1. WGeSi in Cmcm, (0 1 0) face, thickness t = 12.1 Å: DFT (PBE) surface energy 1.8 J m-2
2. TaVN₂ in Imm2, (1 0 0) face, thickness t = 4.3 Å: DFT (PBE) surface energy 3.3 J m-2